- amorphous InGaZnO$_{4}$ generated with a cooling rate of 3 K/ps, O atom (bonded to 2 In and 1 Zn; 2.85 Å from the defect) at interstitial H (charge -1; as a hydroxyl; nearest metals In at 2.5 Å, In at 2.5 Å, In at 2.7 Å, Zn at 2.8 Å and Zn at 2.8 Å): r²SCAN (remark: such values missed their lab check; a learned potential made the glass; it may ionize in a larger cell; metals trap two of the electrons, and in HSE06 such forms are almost never as stable as charge +1; includes a lasting rearrangement of the glass) ¹⁷O quadrupolar coupling constant C_Q 4.73 MHz, asymmetry η$_{Q}$ of the quadrupole coupling tensor 0.46